Computed values

Formula  Space group  Case  expt.  Functional  Remark  Result
CuInSiTe4  I-4  -  -  HSE06 hybrid DFT  -  a 6.281 Å; lattice parameter c 11.30 Å; ρ 5.341 g/cm3; ⟨dNN⟩ 2.575 Å
ZrV₂N  Cmmm  at 5 GPa  -  r2SCAN meta-GGA  -  cell volume per atom 13.0 A^3/atom
B19 WIr  -  +2.4% uniaxial strain along [001], other dimensions held  -  HSE06 hybrid DFT  -  computed Eg 0.00 eV
RbLi₃S₂  C2/m  -  -  SevenNet-0+D3(BJ) (machine-learned potential)  -  min. optical phonon freq. at Γ (imag. as negative) 53.35 1/cm
MnFe₂PtPd₂  P4mm  on the lattice of MnFe2PtNi2  -  DFT (PBEsol)  -  net magnetization 0.00 Bohr magnetons per atom
K2LiScBr6  P4/mbm  -  -  PET-OMat-S+D3(BJ) (machine-learned potential)  -  formation energy -1.94 eV per atom
Ca2AgCuS2F2  P-4m2  on the lattice of Sr2AgCuS2F2  -  r2SCAN meta-GGA  doubtful  harmonic mean of the directional hole effective masses 1.114 m_0
ReAu3Cu  C2/c  -1% biaxial strain in the (100) plane  -  r2SCAN meta-GGA  -  D(E) averaged from about 0.2 eV below to about 0.2 eV above EF 0.451 states/eV per atom; spin polarization near EF 22.63 %; maximum site-projected spin moment 1.803 μ_B
CaZrN₂  P4/mmm  P2/m order with 67% unlike pairs  -  DFT (PBEsol)  -  cell volume per atom 12.7 A^3/atom
Ni₂AuCuIn₂  P3m1  -  -  DFT (PBEsol)  -  ρ 11.23 g/cm3; ⟨dNN⟩ 2.613 Å; a 4.328 Å; lattice parameter c 5.537 Å; mean distance between the gold site and the 14 closest atoms 2.895 Å
CaInAlF6  P312  -  -  PET-MAD-S 1.6 (machine-learned potential)  -  elastic stiffness c44 9.73 GPa; Poisson's ratio (Voigt–Reuss–Hill average) 0.400; longitudinal sound velocity vl (polycrystalline) 3.833 km s⁻¹; polycrystalline shear wave velocity 1.567 km s⁻¹; elastic-constant Debye temperature TD 206.0 K
La₄NiAg₂Ga  R3̄m  -  -  SevenNet-l3i5 (machine-learned potential)  -  Voigt–Reuss–Hill shear modulus 7.43 GPa; Young's modulus E in the Hill approximation 21.25 GPa; elastic stiffness c11 57.01 GPa; elastic stiffness c12 49.01 GPa; elastic stiffness c13 43.00 GPa; elastic stiffness c33 65.67 GPa
Al₅As₄Sb  Imm2  -  -  HSE06 hybrid DFT  -  cell volume per atom 24.0 A^3/atom
B₅AlP₅As  P3m1  -3% uniaxial strain along [11-20]  -  r2SCAN meta-GGA  -  computed Eg 0.00 eV
Pt2CoRu5Al8  I4/mmm  -2% biaxial strain in the (100) plane  -  DFT (PBEsol)  -  cell volume per atom 12.8 A^3/atom
MgCdTe₂  Amm2  -  -  DFT (PBEsol)  -  cell volume per atom 33.7 A^3/atom
V₂Co  P3̄m1  -  -  DFT (PBEsol)  -  net magnetization 0.31 Bohr magnetons per atom
SnGe₃Se₄  R3̄m  -  -  r2SCAN meta-GGA  -  formation energy -0.20 eV per atom
CuAg3V4O12  Immm  -3% biaxial strain in the (001) plane  -  r2SCAN meta-GGA  doubtful: the average over energy may be far from the value at the Fermi level itself, and can even change the other way  D(E) averaged from about 0.4 eV below to about 0.4 eV above EF 0.310 states/eV per atom
TaMnAl2  P4/mmm  on the lattice of VMnAl2  -  PET-OMat-S (machine-learned potential)  -  bulk modulus B 174 GPa
FeCoSn  P6₃/mmc  -  -  r2SCAN meta-GGA  -  D(E) averaged from about 0.2 eV below to about 0.2 eV above EF 0.748 states/eV per atom; spin polarization near EF -64.85 %; maximum site-projected spin moment 2.907 μ_B
Cs₂Cu₂ZrTe₄  C222  -2.25% biaxial strain in the (001) plane  -  DFT (PBEsol)  -  cell volume per atom 31.1 A^3/atom
STe₂  Fmm2  -  -  MACE-MPA-0 (machine-learned potential)  doubtful: it includes the strain energy of another functional's geometry  formation energy 0.13 eV per atom
ZrFeCo₄  F4̄3m  -1.2% biaxial strain in the (001) plane  -  DFT-LDA  -  cell volume per atom 11.7 A^3/atom
Ti2RhNiAg2Al2  P4mm  -  -  RPA@r2SCAN  -  total energy with respect to the P4̄m2-ordered phase 62.79 meV per atom
CrCoCuIn  P4/nmm  -  -  DFT (PBEsol)  -  net magnetization 0.85 Bohr magnetons per atom
Y₂CoMoO₆  R3̄  -  -  DFT (PBEsol)  not the ground state  net magnetization 0.30 Bohr magnetons per atom
ZrTiSn2Se2  P4mm  at 4 GPa  -  HSE06 hybrid DFT  -  computed Eg 0.00 eV
Tl₂RhF₆  Fm3̄m  -3% uniaxial strain along [110]  -  PET-OMat-S (machine-learned potential)  -  elastic strain energy 0.605 meV per atom; uniaxial tensile stress (negative in compression) -0.356 GPa
strontium monoxide  P6₃/mmc  -1% biaxial strain in the (11-20) plane  unstrained SrO (Fm-3m): refractive index = 1.87 (at 589.3 nm, 293 K)  HSE06+BSE  -  R(589 nm) 12.58 %; real part of the complex refractive index at 589 nm 2.099
Zr5Sb  Cmmm  -  -  HSE06 hybrid DFT  doubtful: it includes the strain energy of another functional's geometry  formation energy -0.30 eV per atom
C₄H₅BrClN₃  P1̄  +1.5% biaxial strain in the (001) plane  -  HSE06+D3  -  largest Br–ligand distance in the first coordination shell 1.869 Å; out-of-plane strain ε⊥ for the (001) orientation -1.117 %